Calculated properties

| crystal | space group | method | density [g/cm³] | cohesive energy [eV/atom] | states at Fermi level [per eV per atom] |
|---|---|---|---|---|---|
| TiRuRhIn | P42/mmc | r2SCAN meta-GGA | 9.90 | 5.37 | 0.18 |
| LaBe2 | P6/mmm | r2SCAN+rVV10 | 4.39 | 3.77 | 0.747 |